## ordered W0.75Mo0.25S0.5Se1.5 in P3m1, #156, As dopant on a S site (next to 3 Mo), site fraction 1/6
r²SCAN results
remark: doubtful: it includes the strain energy of another functional's geometry
substitution energy E_sub: 1.8 eV

## Ga2Al2SiO8 in C2/m, (001) surface, 14.9 Å film
GGA-PBEsol results
electron affinity (EA): 4.9 eV

## indium aluminum antimonide (InAl2Sb3) in Cm, #8, neutral Al-on-In antisite, 30-atom cell, μ_i = μ_i(pure element)
PET-OMat-S+D3(BJ) (machine-learned potential) results
defect formation enthalpy ΔH_f: 0.0 eV

## ruthenium tantalum oxide (RuTaO4) in Cmmm, #65
GGA-PBEsol results
electronic density of states near the Fermi level (within about 0.4 eV): 0.615 states/eV per atom

## ordered Al0.25Ga0.75As (010) surface in Cm, #8, 7.9 Å thick layer
HSE06@PBE results
electron affinity (EA): 3.6 eV

## Si2GeSn in P-4m2, Mg substituting for Sn, under +2% of biaxial strain in the (001) plane, 25% Mg
AM05 results
remark: doubtful
net spin magnetic moment per cell: 0.018 μB

## CoNi4Al5 in P4/mmm
GGA-PBEsol results
lowest q = 0 optical phonon frequency ν_opt (minus sign if imaginary): 102.0 1/cm

## Cd3ZnS2Se2 in R3m, neutral Zn-on-Cd antisite (site 1 of 3), 32-atom cell
GGA-PBEsol results
computed largest energy gap near the Fermi level: 0.668 eV
computed E_gap (HOMO-LUMO): 0.668 eV

## Hf2TiCN2 in Imm2, (010) surface, 9.0 Å film
GGA-PBE results
surface formation energy: 1.4 J/m2

## YCN (010) surface in C2/m, #12, 5.6 Å thick layer
GGA-PBEsol results
remark: doubtful: the gap is so narrow that the bands may be crossed or inverted
computed lowest direct band-gap energy E_dir: 0.025 eV

## indium gallium selenide (In5GaSe6) in Cm, #8, 2D sheet, layer count 1
PBE+D3(BJ) results
avg. NN distance r_NN: 2.612 Å
separation of the outermost nuclei along the surface normal: 5.476 Å
length of lattice vector a: 3.984 Å
lattice parameter b: 20.70 Å

## LaOI in P4/nmm, #129, 2D sheet, layer count 2
SevenNet-l3i5+D3(BJ) (machine-learned potential) results
cleavage energy: 0.3 J/m2

## YScInN3 in I4mm, neutral N vacancy (next to 1 In, 4 Sc and 1 Y), 30-atom cell
GGA-PBEsol results
remark: doubtful
net spin magnetic moment per cell: 0.095 μB
largest on-site spin moment: 0.009 μB

## Zr2GeSiO8 in I-4, neutral O vacancy (next to 1 Si), 24-atom cell, from the pure elements
GGA-PBEsol results
defect formation enthalpy ΔH_f: 5.8 eV

## PtZn2 in Fm-3m, Ni substituting for Pt, 1 in 8
GGA-PBE results
electronic density of states near the Fermi level (within about 0.4 eV): 0.325 states/eV per atom

## ordered Ga0.75Al0.25As0.25P0.5Sb0.25 in Cm, #8
GGA-PBEsol results
V/N: 23 Å^3/atom